Computed values

* VTlLi2Se4 in I-42m, tetragonal: r²SCAN+rVV10 calculated least direct gap with spin-orbit coupling 0.91 eV
* Mg3RhAg2 in P4/mmm: DFT (r2SCAN) absorption of a small sphere in water (400 to 700 nm) 22 μm²/μm³, absorption of a small sphere in water (700 to 1350 nm) 3.0 μm²/μm³
* 15R-SiC: DFT (r2SCAN) electron density of states mass 0.82 m_e, effective density of conduction states at 300 K 1.9e+19 per cm³, distance to the next conduction band 0.47 eV, hole mass 1.2 m_e, hole density of states mass 2.3 m_e, effective density of valence states at 300 K 8.8e+19 per cm³; vs experimental value: SiC (α, P63mc): hole mass 1 m_e (weighted average)
* Ag3Al2F9 in R-3c: DFT (r2SCAN) electrons per atom (filled shells, Ag 4d) 10, band centre from the valence band top (filled shells, Ag 4d) -0.35 eV, electrons per atom (filled shells, Al 3p) 0.5, band centre from the valence band top (filled shells, Al 3p) -4.86 eV, electrons per atom (filled shells, F 2p) 5.7, band centre from the valence band top (filled shells, F 2p) -3.66 eV
* Al2PtCa in R3m, rhombohedral: DFT (r2SCAN) width of hyperbolic range 0.00 eV, mean interband ε2 from 800 to 2500 nm 21
* Be12Pt in I4/mmm, tetragonal: DFT (r2SCAN) mean Bader charge (Pt) -2.27 e, mean Bader charge (Be) 1.27 e
* Pt2Mg3La in Immm, orthorhombic: DFT (r2SCAN) field gradient Vzz (La) 9.20 ×10²¹ V/m², field gradient's asymmetry (La) 0.23, quadrupole coupling size (La) 45.8 MHz, highest NQR line (La) 9.76 MHz
* Co2BiAgF8 in Cmmm, orthorhombic: r²SCAN+U calculated band gap 2.79 eV